DFT results

Mg4Al2Te7 (#9) | r2SCAN | formation energy -0.86 eV/atom
TaC (P63/mmc), (10-12) surface | r2SCAN | surface energy 3.10 J/m2; vs observed: TaC (phase not stated): mean surface energy = 1.29 J/m² (1373 K)
YOBr (P4/nmm), temperature: 300 | HSE06+D3 | lattice thermal conductivity in its best direction at 300 K by the Boltzmann equation in HSE06 8.41 W/(m K) | mean lattice thermal conductivity with one isotope of each element at 300 K by the Boltzmann equation in HSE06 6.14 W/(m K) | share of the heat-carrying phonons' scattering that is by four-phonon collisions at 300 K by the Boltzmann equation in HSE06 10.5 % | free path beyond which half of the heat is carried at 300 K by the Boltzmann equation in HSE06 9.0 nm | lattice thermal conductivity along a at 300 K by the Boltzmann equation in HSE06 8.41 W/(m K) | lattice thermal conductivity along b at 300 K by the Boltzmann equation in HSE06 8.41 W/(m K)
HfO2 (hafnium(IV) oxide) (#137) | r2SCAN | net magnetic moment 0.00 μB/atom
Cr3Al2Ge4 (C2) | r2SCAN | formation energy 0.03 eV/atom
L12 Cu3Zn, spin-orbit: if heavy | r2SCAN | phonon-limited resistivity at 300 K along the best direction in r2SCAN, with any correction for spin-orbit coupling 3.02 μΩ cm | ratio of the highest to the lowest resistivity by direction in r2SCAN, with any correction for spin-orbit coupling 1.00 | phonon-limited resistivity at 77 K by Ziman's formula in r2SCAN, with any correction for spin-orbit coupling 0.48 μΩ cm | rise of the phonon-limited resistivity with temperature at 300 K in r2SCAN, with any correction for spin-orbit coupling 0.359 % per K | Drude lifetime of the electrons at 300 K in r2SCAN, with any correction for spin-orbit coupling 20.0 fs | plasma energy in r2SCAN, with any correction for spin-orbit coupling 9.00 eV
GaAlF6 (Imma) | r2SCAN | shear modulus 53 GPa | Young's modulus 129 GPa
Ga2GeO5 (#57) | r2SCAN | shear modulus 47 GPa | Young's modulus 121 GPa
Pt3Ge2Te(011) surface (#62) | r²SCAN+rVV10 | surface energy 0.82 J/m2
Heusler Ru2TaAl (Fm-3m) | r²SCAN, with independent particles | film's extinction coefficient k at 193 nm 2.77 | film's refractive index n at 193 nm 1.53 | thickness for an optical density of 3 at 193 nm 39 nm
MnNi4Al2Ge (#166) | r2SCAN | density 7.24 g/cm³ | energy above competing phases 59 meV/atom | cohesive energy 4.55 eV/atom | states at Fermi level 0.46 per eV per atom
GeO2 (germanium(IV) oxide) (#141), temperature: 300, bands: hse06, carriers: electrons, doping: 19 | strained cells' stresses (r²SCAN) | longitudinal modulus, as AMSET was given it 333 GPa
K3As4OBr2Cl4F7 (#1) | HSE06 (remark: without LO-TO splitting) | highest zone-center phonon frequency 808 cm-1
ZrCr2(114) surface (#141) | r2SCAN | work function 3.61 eV
Mo4P3Te2 (R3m) | optB88-vdW | calculated band gap 0.00 eV
Nb15Si4N21 (#156) | Meep, on r²SCAN | wire-grid extinction ratio at 248 nm 47.1 dB | wire-grid transmittance at 248 nm 42 %